HgGa2SnP4 in I-4, No. 82
functional: r²SCAN+rVV10
hydrogenic donor binding energy: 5.9 meV
aB* of a hydrogen-like donor: 86.8 angstrom
static relative permittivity εr screening a point charge: 14.2

Ba4Ca8H21F3(11-21) surface in P321, No. 150
functional: r2SCAN
remark: perhaps lowered by a distortion
surface energy γ: 0.57 J/m²

Zn3Si8N10 in P2_1/m, No. 11
functional: r2SCAN
bulk modulus B0: 78 GPa

Ti6Hg2O3 in P-3m1
functional: r2SCAN
remark: the magnetic order is undecided
maximum local magnetic moment: 0.19 Bohr magnetons
μ0M: 0.00 T
magnitude of the spin polarization at the Fermi level: 0.00 %
ferromagnetic stabilization energy relative to the lowest competing magnetic order: 0.0 meV per magnetic atom